Simulation summary

| Crystal | Space group | Functional | Color coordinate L* | CIELAB a* (+ red, − green) | b* | Chroma C* |
|---|---|---|---|---|---|---|
| TiAl3C3 | P63/mmc, no. 194 | DFT-r2SCAN | 60 | 4 | 4 | 6 |
| Hf3Zr2Sn | Cmmm, no. 65 | DFT-r2SCAN | 76 | 3 | -3 | 5 |